According to DFT-PBEsol, tetragonal Na2La2Ti3O10 (sodium lanthanum titanium oxide) (I4/mmm, no. 139) (biaxial ε∥ = +4.5%, (001) plane) has a strain component in the direction normal to (001) of -3.590 %.
At the DFT-PBE level, tetragonal MgZnO2 (magnesium zinc oxide) (P4/mmm, no. 123) (biaxial ε∥ = +3%, (001) plane) shows a strain component in the direction normal to (001) of -2.514 %.
At the DFT-PBEsol level, tetragonal Ba2SrTi3O9 (barium strontium titanium oxide) (P4mm, no. 99) (biaxial ε∥ = -1.2%, (001) plane) shows a strain component in the direction normal to (001) of 1.647 %.
According to DFT-PBEsol, tetragonal Ag2InSn intermetallic (P4/mmm, no. 123) (biaxial ε∥ = +2%, (001) plane) has a strain component in the direction normal to (001) of -2.373 %.